{"compound": "trigonal Sn2Ge2Sb5", "space_group": "P-3m1", "method": "r²SCAN+rVV10", "energy above the convex hull of competing phases [meV/atom]": 22, "total DOS at the Fermi energy [per eV per atom]": 0.04}
{"compound": "monoclinic Mg2Ga2PN5", "space_group": "Pc", "method": "r²SCAN+rVV10", "energy above the convex hull of competing phases [meV/atom]": 10}
{"compound": "CuAuSeO4", "space_group": "P1", "method": "r²SCAN+rVV10", "energy above the convex hull of competing phases [meV/atom]": 49, "E_coh [eV/atom]": 3.74, "total DOS at the Fermi energy [per eV per atom]": 0.04}
{"compound": "monoclinic silver aluminate (AgAlO2)", "space_group": "P2/m", "method": "r²SCAN", "energy above the convex hull of competing phases [meV/atom]": 233}